Computed values

compound	space group	system	functional	remark	result
CaSi$_2$	R$\bar{3}$m	V$_{Si}$ defect, the 6c Si site whose nearest neighbor is Si at 2.38 Å	r2SCAN + dilute-defect thermodynamics	not checked against measurements	effective formation energy at low temperature (stoichiometric crystal) 0.94 eV
clean (0001) facet of Ru	-	reaction CoCp(CO)2 → C7H4CoO2* + H* (by C-H scission; CoCp(CO)2 = dicarbonyl(cyclopentadienyl)cobalt) at a full inhibitor layer of butanethiol (bound by BuSH → C4H9S* + ½ H2; 5.7 per nm²), 1.57 nm² cell, gas at 10 Pa	transition-state theory on rev-vdW-DF2//r2SCAN+rVV10	not checked against measurements; a higher saddle may lie on the way; an unconfirmed saddle; assumes that the H is carried off; the inhibitors move aside, over an unknown barrier; with estimated vibrations	log10 of the net rate per site in s⁻¹, ignoring competing reactions (150 °C) -35.5; log10 of the net rate per site in s⁻¹, ignoring competing reactions (250 °C) -29.1; log10 of the net rate per site in s⁻¹, ignoring competing reactions (350 °C) -24.6